crystal, system, functional, remark, d(B–O) between the attacked and leaving atoms [Å], B(attacked)–S(molecule) distance [Å], S(molecule)–H(transferred) distance [Å], distance d(O–H) between the leaving and transferred atoms [Å]
borophosphosilicate glass with three B and two P to 14 Si (modelled as Si28B6P4O75), "reaction B-O + H2S → B-SH + H-O of one molecule with one B-O bond, at one 1.36 Å bond picked for a low product, with the attacked B bonded to 3 O, and the leaving O to 1 B and 1 Si at an angle of 149° to the bond, in the product", r2SCAN+rVV10, the glass is a bond-switching model; other bonds change too, 3.29, 1.80, 4.35, 0.98